Simulation summary

Compound  Symmetry  Method  Crystal density [g cm⁻³]  Average nearest-neighbor distance [Å]  Lattice parameter a [Å]  b-axis length [Å]  Cell parameter along the c axis [Å]  Average distance from Ir to its 12 nearest neighbors [Å]
W4RuIr3  Fmm2  r²SCAN  19.67  2.720  5.556  8.936  9.613  2.766